{"compound": "monoclinic Al3Sc2YN6", "space_group": "C2/m, No. 12", "system": "biaxially strained by -2% in the (001) plane", "method": "PET-OMAD-S (machine-learned potential)", "average volume per atom [Å³ per atom]": 10.1}
{"compound": "triclinic RuVP6", "space_group": "P-1, No. 2", "method": "GGA-PBE", "average volume per atom [Å³ per atom]": 15.8}